Calculated properties

Compound; Symmetry; System; experiment; Method; Remark; Result
copper metagermanate; -; neutral Cu-site vacancy (V_Cu) in a sheet, supercell size: 30 atoms; -; GAM; not the ground state; "net magnetic moment of the simulation cell (spin only) 3 μ_B; maximum local spin moment 0.503 μ_B"
TiHf3O8; Pm; -; -; GW (G₀W₀@r2SCAN); -; "calculated widest band gap in the vicinity of the Fermi level 3.992 eV; calculated energy gap between occupied and unoccupied states 3.992 eV"
PdCs2Te2; Immm; -; -; r2SCAN meta-GGA; -; electron effective mass 0.66 m_e
Al3CuAg4; P2/m; neutral Ag-site vacancy (V_Ag) (next to 4 Ag, 4 Al and 4 Cu), pure-element reservoirs, 32-atom supercell; -; PET-OMAD-S (machine-learned potential); -; E_form 0.9 eV
Zn2HgS3; R3m; substitutional Cu impurity at the Zn site (Cu_Zn) (site 1 of 2), substituted fraction x = 1/8; -; HSE06 hybrid DFT; doubtful; "calculated widest band gap in the vicinity of the Fermi level 1.576 eV; net magnetic moment of the simulation cell (spin only) 0.000 μ_B; maximum local spin moment 0.000 μ_B"
zinc-blende HgSe; F-43m; Sn substituting for Se, 25% Sn; -; LDA (VWN); -; "net magnetic moment of the simulation cell (spin only) 0.011 μ_B; maximum local spin moment 0.002 μ_B"
Pt2YMg(110) slab; P4/mmm; thickness t = 4.9 Å; -; HSE12+SOC; -; calculated band gap 0.0 eV
Rh7Cr; Fm-3m; substitutional Mn impurity at the Cr site (Mn_Cr), substituted fraction x = 1/4; -; BEEF-vdW; doubtful; net magnetic moment of the simulation cell (spin only) 8.862 μ_B
Pt3Ir3V2; P-6m2; neutral Ir-on-Pt antisite (Ir_Pt), pure-element reservoirs, 24-atom supercell; -; r2SCAN meta-GGA; -; E_form -0.2 eV
ZrHfCN(100) slab; I-4m2; thickness t = 4.6 Å; -; DFT-LDA; doubtful; DOS near EF (about ±0.2 eV) 0.319 states/eV per atom
CrTa2B6; P6/mmm; substitutional C impurity at the B site (C_B) (site 1 of 2), substituted fraction x = 1/24; -; r2SCAN meta-GGA; -; "DOS near EF (about ±0.4 eV) 0.264 states/eV per atom; spin polarization near the Fermi level 2.82 %; net magnetic moment of the simulation cell (spin only) 9.716 μ_B; maximum local spin moment 2.493 μ_B"
half-Heusler PtTiGe; F-43m; substitutional Cr impurity at the Ti site (Cr_Ti), substituted fraction x = 1/8; -; r2SCAN meta-GGA; -; "net magnetic moment of the simulation cell (spin only) 2 μ_B; maximum local spin moment 2.968 μ_B"
SrMg2Bi2; C2/m; (100) surface, 9.8 Å film; -; HSE06 hybrid DFT; -; calculated band gap 0.0 eV
Bi4S2TeSeCl4; Cm; -; -; r2SCAN+D3(BJ); -; formation energy -0.8 eV/atom
Mg4Sn3; Immm; neutral Sn vacancy (next to 9 Mg and 3 Sn), 35-atom cell, Mg-rich; -; MACE-MPA-0 (machine-learned potential); -; E_form 0.5 eV
cobalt metal(0001) slab; P6/mmm; thickness t = 10.4 Å; Co (Fm-3m): mean surface energy 1.95 J/m² (solid-vapour, near melting point); HISS; doubtful: it includes the strain energy of another functional's geometry; surface energy per unit area -0.2 J m⁻²
Al2AgTi; I-4m2; neutral Ti-site vacancy (V_Ti), pure-element reservoirs, 36-atom supercell; -; r2SCAN+D3(BJ)-ATM; -; E_form 1.6 eV
Al5Pd2Ba; Immm; -; -; GGA-PBEsol; -; DOS near EF (about ±0.2 eV) 0.334 states/eV per atom
RuRb2Cl4Br2(100) slab; I4/mmm; thickness t = 14.2 Å; -; GGA-PBEsol; -; surface energy per unit area 0.1 J m⁻²
RuMo2Ti2(110) slab; I4/mmm; thickness t = 6.5 Å; -; WC; -; work function 4.2 eV
Rb2HfF6; P-3m1; (11-20) surface, 6.1 Å film; -; GGA-PBEsol; -; electron affinity 1.7 eV
AlCrTi4C2; P-6m2; -; -; r2SCAN meta-GGA; -; lowest q = 0 optical phonon frequency ν_opt (minus sign if imaginary) 85.36 1/cm
distrontium copper trioxide; Immm; substitutional Re impurity at the Sr site (Re_Sr), substituted fraction x = 1/10; -; GGA-PBEsol; -; DOS near EF (about ±0.4 eV) 0.211 states/eV per atom
Al3Pt(100) slab; Pnma; thickness t = 6.8 Å; -; HSE06 hybrid DFT; doubtful: it includes the strain energy of another functional's geometry; surface energy per unit area 1.4 J m⁻²